Computed values

compound & case & theory & remark & initial-state O 1s binding-energy shift (relative to its element's mean in the defect-free film) [eV] & initial-state O 1s binding-energy shift (relative to the same atom without the defect) [eV] \\
\hline
a-InGaZnO$_{4}$ cooled at a rate of 270 × 10¹² K/s & O atom (bonded to 2 In and 2 Zn; 3.88 Å from the defect) at interstitial H (charge -1; as a hydroxyl; nearest metals In at 2.5 Å, In at 2.5 Å, In at 2.8 Å, Zn at 2.8 Å and In at 3.0 Å) & r²SCAN & not checked against measurements; a learned potential made the glass; metals trap two of the electrons, and in HSE06 such forms are almost never as stable as charge +1; without the cell's charged background, about 0.2 eV higher per unit of positive charge; with the core hole its sign may differ & -0.17 & -0.09 \\